Computed values

compound  space group  method  result
CsAgMnTe3  P21/m  r²SCAN+rVV10  local magnetic moment on Mn 3.79 μ_B
MnPt<sub>5</sub>As  P4/mmm  DFT-r2SCAN  local magnetic moment on Mn 4.20 μ_B
Ti<sub>2</sub>Ni<sub>9</sub>Pt  P4/mmm  DFT-r2SCAN  local magnetic moment on Ti -0.08 μ_B; local magnetic moment on Pt 0.17 μ_B
Na<sub>5</sub>Am<sub>3</sub>O<sub>8</sub>  R-3m  DFT-r2SCAN  local magnetic moment on Am 4.94 μ_B